| crystal | space group | case | method | remark | result |
|---|---|---|---|---|---|
| bare Ru(0001) | - | ordered monolayer of the phosphonic acid C12H24F3O3P (R-PO(OH)2 → RPO3H* + ½ H2, R = 12,12,12-trifluorododecyl), 4.54 molecules per nm², 2 per cell | optB88-vdW on rev-vdW-DF2 geometries | not checked against measurements | energy change per molecule on reaction of the gas with the uncoated surface (negative if energy is released) -3.53 eV |
| the reactant complex of the gas-phase ligand exchange MoOCl4 + SiH3N(CH3)2 → MoO(N(CH3)2)Cl3 + SiH3Cl | - | singlet | ωB97X-D3(BJ) | - | molar entropy at 298 K and 1 bar referenced to the isolated reactants -193.3 J/(mol K); net charge of the first reactant fragment from Hirshfeld population analysis -0.02 e |
| hydroxylated anatase TiO₂(001) slab with 4.7 terminally bound OH per nm² of surface | - | surface O atom (bonded to Ti, and to Ti of the adsorbate; 0.3 Å above the adsorbate-free surface's top heavy atom) beside the adsorbed product of the step O-Ti(OiPr)3* + H2O → O-Ti(OH)(OiPr)2* + iPrOH (earlier: Ti(OiPr)4 binds at O-H and loses OiPr as iPrOH), surface concentration Γ = 0.78 nm⁻² | PBEsol ΔSCF on r2SCAN+rVV10 geometries | its lab check passed, but had no case like this; the real surface's full reconstruction is left out; the product may have lower forms | EB(O 1s) (adsorbate-free surface E_vac = 0, calibrated to one experimental line) 535.52 eV; oxygen 1s core-electron binding energy shift (ΔCEBE) from the same level in the substrate -0.17 eV |
| the gas-phase dissociative electron attachment e⁻ + NFCl2 → NFCl + Cl⁻ | - | - | r2SCAN-D4//ωB97X-D3(BJ) | not checked against measurements | 0 K thermochemical threshold energy -2.17 eV |
| 4H-SiC | - | Co at an interstitial site, spin magnetic moments of 2 and 1 μB in charge states +1 and 0, respectively, metastable in charge state +1 | r2SCAN | one charge is never the lowest (negative U); from an extrapolated curve; such barriers missed their lab check, and real ones can be far lower | Eb,n (classical, CC diagram, q = +1 before capture) 1.34 eV |
| diamond cubic Si | Fd-3m | Be on Si's site, charge -2, no free-carrier scattering, 1e20 defects/cm³ | PBEsol (partly with r2SCAN force constants) + T-matrix and Boltzmann transport | the same calculation in r2SCAN missed its lab check on dopants that give free carriers | mean phonon-defect scattering rate at 1 THz (mass perturbation only) 0.014 ns⁻¹; mean phonon-defect scattering rate at 1.5 THz (mass perturbation only) 0.075 ns⁻¹; mean phonon-defect scattering rate at 2 THz (mass perturbation only) 0.25 ns⁻¹; mean phonon-defect scattering rate at 3 THz (mass perturbation only) 2.3 ns⁻¹; mean phonon-defect scattering rate at 4 THz (mass perturbation only) 12 ns⁻¹; mean phonon-defect scattering rate at 6 THz (mass perturbation only) 42 ns⁻¹ |
| indium gallium zinc oxide InGaZnO₄ | P2/m | H at an interstitial site neighboring a vacant Ga site, Ga and Zn ordered in rows, charge -1, spin 1/2, about C1 symmetry, nucleus: Ga with 5 O at 1.86 to 2.18 Å, 1.89 Å from the atom with the most spin | DD-PBE0 on HSE06 geometries | this charge is never the stable one; the isotropic part lacks core polarization | gallium-69 contact hyperfine constant -89.7 MHz; anisotropic part (A∥ − a_iso)/2 of the ⁶⁹Ga hyperfine interaction -0.88 MHz |
| electron-attachment-induced cleavage of vapor-phase Si(SiH₃)F₃ into neutral Si(SiH₃)F₂ and the atomic fluorine anion | - | - | ωB97M-V//ωB97X-D3(BJ) | not checked against measurements | 0 K thermochemical threshold energy 3.49 eV |
| gas-phase pre-insertion complex of NbBr₅ and SiCl₂ leading to Nb(SiBrCl₂)Br₄ | - | singlet state | PBE0-D3(BJ)//ωB97X-D3(BJ) | not checked against measurements | H − H(separated reactants) at 298 K -79.0 kJ mol⁻¹ |
| CuBr⁺ formation from gas-phase CuBr₂ (e⁻ + CuBr₂ → CuBr⁺ + Br + 2e⁻) | - | - | r2SCAN-D4//ωB97X-D3(BJ) | not checked against measurements; the double hybrid and the other functionals disagree | 0 K thermochemical threshold energy 12.19 eV |
| an O vacancy near the interface of HfO2/SiO2 on Si(110) | - | 2.2 Å into the amorphous SiO2 from interface 2, the first interface of SiO2 with HfO2, at a site bonded to 1 Hf + 1 Si | TASK | one site in one model; shallow levels aren't counted | stable charge q for EV ≤ EF ≤ EC of Si 0.00 e |
| an O vacancy near the interface of amorphous Al2O3 on amorphous InGaZnO4 | - | 4.2 Å into the amorphous Al2O3 from interface 2, at a site bonded to 3 Al, Fermi level at the VBM of amorphous InGaZnO4, against O2 molecules | HSE06 | one site in one model; not checked against measurements | ΔHf (q = +1) 2.48 eV |
| otherwise Cl-passivated Ge(001)-2×1 surface | - | reaction SiH2Cl2(g) → SiH2Cl* + Cl* (dissociative adsorption) at the two atoms of one dimer (bare Ge and bare Ge), 2.56 nm² slab cell | rev-vdW-DF2//r2SCAN+rVV10 | not checked against measurements | E_ads before reaction (negative = bound) -0.67 eV; reaction energy relative to the separated reactants -1.06 eV |
| a-SiOₓ (x = 1.5, Si₄₄O₆₆ model) | - | reaction Si-O + H2O → Si-OH + H-O of one molecule with one Si-O bond, one representative site, d(Si–O) = 1.63 Å, ∠Si–O–Si = 156°, attacked Si bound to 4 O, leaving O to 2 Si | r2SCAN+rVV10 | the glass is a bond-switching model | calculated Γ-point band gap of the cell before the molecule is introduced 3.02 eV; calculated Γ–Γ gap of the periodic cell at the reactant-complex geometry 3.06 eV; calculated zone-center band gap of the transition-state supercell 2.98 eV; calculated product-state energy gap of the cell at the Gamma point 2.92 eV |
| gaseous AlF2Br⁻ | - | doublet, anion of: bromodifluoroaluminium | ωB97X-D3(BJ) | - | mode 1 harmonic frequency (6 modes sorted low to high) 144 1/cm; mode 2 harmonic frequency (6 modes sorted low to high) 171 1/cm; mode 3 harmonic frequency (6 modes sorted low to high) 266 1/cm; mode 4 harmonic frequency (6 modes sorted low to high) 344 1/cm; mode 5 harmonic frequency (6 modes sorted low to high) 680 1/cm; mode 6 harmonic frequency (6 modes sorted low to high) 758 1/cm |
| intermetallic TiAl₃ | I4/mmm | Bᵢ migration, fast-diffusion direction, which lies in the (001) plane, B₂H₆/H₂ atmosphere at 1 bar per gas, dilute-limit model excluding compound formation | RPBE + harmonic transition-state theory on rescaled r2SCAN geometries and vibrations | not checked against measurements | base-10 logarithm of the permeability in atoms per meter per second at 100 °C -1.6 |
| V_O filled by one H in amorphous In-Zn-O, In:Zn = 5:1 | - | H attached to In (1.77 Å) and a second In (1.97 Å), 2.61 Å from the closest O, charge state q = -1 | r2SCAN | a learned potential made the glass; this method's wavenumbers just missed their lab check | highest hydrogen mode frequency, harmonic 1731 1/cm; Bader charge on H -0.42 e |
| Ni(CO) adsorbate on the Ni/Si-terminated NiSi(111) facet | - | - | optB88-vdW//rev-vdW-DF2 | the same calculation in rev-vdW-DF2 missed its lab check | formation energy referenced to solid Ni and gas-phase CH₄, H₂O and H₂ 0.34 eV |
| amorphous HfO₂ substrate (OH density 6.7/nm²) after the Ru(EtCp)2 precursor chemisorbs on O-H* and loses one ligand as EtCpH to leave O-Ru(EtCp)* | - | H2 adsorbed, lateral cell area: 1.19 nm² | HSE06-D3(BJ)//r2SCAN+rVV10 | not checked against measurements; one patch of a glass that a learned potential made; the adsorbed molecule has a nearly broken bond; the reference surface relaxed to a lower form | molecular E_ads, negative for exothermic adsorption -0.24 eV |
| regular C-C bond with added O near the interface of SiO2 on the polar faces of 4H-SiC (model 4) | - | in the 4H-SiC, 1.1 Å away from interface 1 with SiO₂, Si face (0001) | r2SCAN | one site in one model; the defect moves or rebonds away from this site; the passivant doesn't stay bonded at the defect; includes a wider rearrangement of the stack; not checked against measurements | binding energy of O relative to a free O atom (positive if bound), charge state +2 before and after binding 6.06 eV; binding energy of O relative to a free O atom (positive if bound), charge state +1 before and after binding 6.12 eV |
| gaseous hexacarbonylmolybdenum (Mo(CO)6) | - | C atom (bonded to O and Mo; one of 6 alike), one molecule in free space | r2SCAN ΔSCF on r2SCAN+rVV10 geometries | its lab check passed, but lacked some of these elements | C 1s core ionization energy (vacuum-level reference, calibrated using one measured peak) 293.40 eV; ΔBE(C 1s) vs. gas-phase CH₄ (reference C bonded to 4 H) 2.56 eV; initial-state contribution to the carbon 1s chemical shift from carbon with 4 bonded hydrogen neighbours in CH₄ vapour 4.15 eV; screening contribution to the C 1s binding energy shift with respect to C bound to 4 H atoms in gaseous CH₄ -1.59 eV |
| yttrium rhenium boride YReB₄ | Pbam | r²SCAN meta-GGA geometry, axes labelled b, a, c from longest to shortest | r2SCAN with spin–orbit coupling | - | specific Sharvin conductance, (001) plane 0.238 ×10¹⁵ S/m²; specific Sharvin conductance, (100) plane 0.284 ×10¹⁵ S/m²; specific Sharvin conductance, (010) plane 0.164 ×10¹⁵ S/m²; specific Sharvin conductance, (110) plane 0.267 ×10¹⁵ S/m²; specific Sharvin conductance, (101) plane 0.267 ×10¹⁵ S/m²; specific Sharvin conductance, (011) plane 0.235 ×10¹⁵ S/m² |
| a-InGaZnO (In:Ga:Zn = 1:1:4) | - | Zn atom (bonded to 4 O; 2.84 Å from the defect) at an O vacancy (charge 0; the missing O was bonded to 1 Ga and 3 Zn; nearest metals Zn at 1.5 Å, Ga at 1.6 Å, Zn at 2.2 Å, Zn at 2.6 Å and Zn at 2.8 Å) | r2SCAN | such values missed their lab check; a learned potential made the glass; includes a lasting rearrangement of the glass | ⁶⁷Zn NQCC (C_Q) 53.4 MHz; quadrupolar asymmetry parameter ηQ 0.29 |
| clean tungsten (110) surface | - | tris(cyclopentadienyl)lanthanum adsorbed, lateral cell area: 1.13 nm² | r2SCAN+rVV10 | crowded by its periodic images; the adsorbed molecule has a nearly broken bond | shortest distance from the molecule's La to the surface's W 3.01 angstrom; shortest distance from the molecule's C to the surface's W 2.13 angstrom; maximum adsorption-induced La–C bond stretching in the molecule 88 %; net molecular charge in the adsorbed state (Bader partitioning) -1.01 e |